bare Cu(111) vs. AlN(0001), surface Al atoms ¾ NH2-capped and ¼ NH3-capped, initial uptake of methoxo(methyl)bis(methylcyclopentadienyl)hafnium with no inhibitor, 10 Pa precursor partial pressure
functional: transition-state theory on optB88-vdW//r2SCAN+rVV10 (no better than guessing on published processes)
remark: r2SCAN+rVV10 missed its lab check on sticking probabilities; first steps on ideal surfaces, not a film's selectivity; the limits are for a further step that takes 1 s or no time; this approach missed its lab check on selectivity; uptake on AlN is rough; uptake on Cu(111) may be too high
lower limit of log10 of the uptake rate on Cu(111) over that on AlN (150 °C): 9.8
lower limit of log10 of the uptake rate on Cu(111) over that on AlN (250 °C): 7.8
lower limit of log10 of the uptake rate on Cu(111) over that on AlN (350 °C): 6.5
upper limit of log10 of the uptake rate on Cu(111) over that on AlN (150 °C): 18.0
upper limit of log10 of the uptake rate on Cu(111) over that on AlN (250 °C): 14.5
upper limit of log10 of the uptake rate on Cu(111) over that on AlN (350 °C): 12.1